Calculated properties

We ran HSE06 + spin-orbit coupling on holes in the valence band of trigonal Mg1 S1 Se1 Zn1 (space group P3m1, no. 156) and found that its Seebeck coefficient S at T = 300 K and doping concentration 1e+18 cm⁻³ is 466 μV/K, its Seebeck coefficient S at T = 300 K and doping concentration 1e+19 cm⁻³ is 274 μV/K, its Seebeck coefficient S at T = 300 K and doping concentration 1e+20 cm⁻³ is 118 μV/K and its Seebeck coefficient S at T = 300 K and doping concentration 1e+21 cm⁻³ is 45 μV/K.
When holes in the valence band of monoclinic Ag1 P1 Se3 (space group C2/m, no. 12) is calculated with r2SCAN + spin-orbit coupling (remark: The undoped crystal's own electrons and holes change the coefficient by 10 μV/K or more up to 10¹⁹ per cm³ at 900 K, and the second set's often at heavier doping and lower temperature too. Those values hang on the gap, and on giving electrons and holes the same relaxation time. r2SCAN usually makes a gap too narrow. HSE06 gives these bands a gap of 1.53 eV), the Seebeck coefficient S at T = 300 K and doping concentration 1e+18 cm⁻³ is 636 μV/K, the Seebeck coefficient S at T = 300 K and doping concentration 1e+19 cm⁻³ is 438 μV/K, the Seebeck coefficient S at T = 300 K and doping concentration 1e+20 cm⁻³ is 244 μV/K and the Seebeck coefficient S at T = 300 K and doping concentration 1e+21 cm⁻³ is 76 μV/K.
We ran HSE06 + spin-orbit coupling on holes in the valence band of orthorhombic ordered Ga₀.₂Al₀.₈P (space group Imm2, no. 44) and found that its Seebeck coefficient S at T = 300 K and doping concentration 1e+18 cm⁻³ is 572 μV/K, its Seebeck coefficient S at T = 300 K and doping concentration 1e+19 cm⁻³ is 375 μV/K, its Seebeck coefficient S at T = 300 K and doping concentration 1e+20 cm⁻³ is 191 μV/K and its Seebeck coefficient S at T = 300 K and doping concentration 1e+21 cm⁻³ is 55 μV/K.
When holes in the valence band of alpha-quartz-type BeF₂ is calculated with r2SCAN + spin-orbit coupling (remark: The holes are so heavy that they may hop rather than move in bands, which the calculation assumes), the Seebeck coefficient S at T = 300 K and doping concentration 1e+18 cm⁻³ is 855 μV/K, the Seebeck coefficient S at T = 300 K and doping concentration 1e+19 cm⁻³ is 657 μV/K, the Seebeck coefficient S at T = 300 K and doping concentration 1e+20 cm⁻³ is 459 μV/K and the Seebeck coefficient S at T = 300 K and doping concentration 1e+21 cm⁻³ is 260 μV/K.
We ran r2SCAN + spin-orbit coupling on holes in the valence band of orthorhombic Cs1 La1 Te3 Zn1 (space group Cmcm, no. 63) and found that its Seebeck coefficient S at T = 300 K and doping concentration 1e+18 cm⁻³ is 484 μV/K, its Seebeck coefficient S at T = 300 K and doping concentration 1e+19 cm⁻³ is 292 μV/K, its Seebeck coefficient S at T = 300 K and doping concentration 1e+20 cm⁻³ is 135 μV/K and its Seebeck coefficient S at T = 300 K and doping concentration 1e+21 cm⁻³ is 37 μV/K.
We ran r2SCAN + spin-orbit coupling on electron carriers in monoclinic Bi3 S3 Se1 (space group P2₁/m, no. 11) (remark: The undoped crystal's own electrons and holes change the coefficient by 10 μV/K or more up to 10²¹ per cm³ at 300 K, up to 10²¹ at 600 K and up to 10²¹ at 900 K, and the second set's often at heavier doping and lower temperature too. Those values, of which some even have their sign reversed, hang on the overlap, and on giving electrons and holes the same relaxation time. r2SCAN can close a real gap. HSE06 gives these bands no gap) and found that its Seebeck coefficient S at T = 300 K and doping concentration 1e+18 cm⁻³ is -3 μV/K, its Seebeck coefficient S at T = 300 K and doping concentration 1e+19 cm⁻³ is -2 μV/K, its Seebeck coefficient S at T = 300 K and doping concentration 1e+20 cm⁻³ is -2 μV/K and its Seebeck coefficient S at T = 300 K and doping concentration 1e+21 cm⁻³ is 1 μV/K.
When holes in the valence band of thortveitite-type In₂Ge₂O₇ (space group C2/m, no. 12) is calculated with HSE06 + spin-orbit coupling, the Seebeck coefficient S at T = 300 K and doping concentration 1e+18 cm⁻³ is 703 μV/K, the Seebeck coefficient S at T = 300 K and doping concentration 1e+19 cm⁻³ is 505 μV/K, the Seebeck coefficient S at T = 300 K and doping concentration 1e+20 cm⁻³ is 309 μV/K and the Seebeck coefficient S at T = 300 K and doping concentration 1e+21 cm⁻³ is 136 μV/K.
We ran r2SCAN + spin-orbit coupling on holes in the valence band of rhombohedral K1 Te2 Y1 (space group R-3m, no. 166) and found that its Seebeck coefficient S at T = 300 K and doping concentration 1e+18 cm⁻³ is 400 μV/K, its Seebeck coefficient S at T = 300 K and doping concentration 1e+19 cm⁻³ is 212 μV/K, its Seebeck coefficient S at T = 300 K and doping concentration 1e+20 cm⁻³ is 77 μV/K and its Seebeck coefficient S at T = 300 K and doping concentration 1e+21 cm⁻³ is 25 μV/K.
When holes in the valence band of triclinic Ag2 Ba1 Ge1 S3 Se1 (space group P1, no. 1) is calculated with HSE06 + spin-orbit coupling, the Seebeck coefficient S at T = 300 K and doping concentration 1e+18 cm⁻³ is 388 μV/K, the Seebeck coefficient S at T = 300 K and doping concentration 1e+19 cm⁻³ is 199 μV/K and the Seebeck coefficient S at T = 300 K and doping concentration 1e+20 cm⁻³ is 63 μV/K.
We ran r2SCAN + spin-orbit coupling on electron carriers in tetragonal Ca1 F1 Sb1 Zn1 (space group P4/nmm, no. 129) (remark: The undoped crystal's own electrons and holes change the coefficient by 10 μV/K or more up to 10¹⁸ per cm³ at 600 K and up to 10¹⁹ at 900 K, and the second set's often at heavier doping and lower temperature too. Those values hang on the gap, and on giving electrons and holes the same relaxation time. r2SCAN usually makes a gap too narrow. HSE06 gives these bands a gap of 0.76 eV) and found that its Seebeck coefficient S at T = 300 K and doping concentration 1e+18 cm⁻³ is -376 μV/K, its Seebeck coefficient S at T = 300 K and doping concentration 1e+19 cm⁻³ is -189 μV/K and its Seebeck coefficient S at T = 300 K and doping concentration 1e+20 cm⁻³ is -44 μV/K.
We ran r2SCAN + spin-orbit coupling on electron carriers in hexagonal Ga1 Mg1 Sm1 (space group P-62m, no. 189) (remark: The undoped crystal's own electrons and holes change the coefficient by 10 μV/K or more up to 10²¹ per cm³ at 300 K, up to 10²¹ at 600 K and up to 10²¹ at 900 K, and the second set's often at heavier doping and lower temperature too. Those values hang on the overlap, and on giving electrons and holes the same relaxation time. r2SCAN can close a real gap. In the DFT code and without spin-orbit coupling, HSE06 gives these bands no gap) and found that its Seebeck coefficient S at T = 300 K and doping concentration 1e+18 cm⁻³ is -26 μV/K, its Seebeck coefficient S at T = 300 K and doping concentration 1e+19 cm⁻³ is -27 μV/K, its Seebeck coefficient S at T = 300 K and doping concentration 1e+20 cm⁻³ is -29 μV/K and its Seebeck coefficient S at T = 300 K and doping concentration 1e+21 cm⁻³ is -36 μV/K.
When electrons in GeSe2 (space group Fdd2) is calculated with HSE06 + spin-orbit coupling, the Seebeck coefficient S at T = 300 K and doping concentration 1e+18 cm⁻³ is -598 μV/K, the Seebeck coefficient S at T = 300 K and doping concentration 1e+19 cm⁻³ is -400 μV/K, the Seebeck coefficient S at T = 300 K and doping concentration 1e+20 cm⁻³ is -205 μV/K and the Seebeck coefficient S at T = 300 K and doping concentration 1e+21 cm⁻³ is -35 μV/K.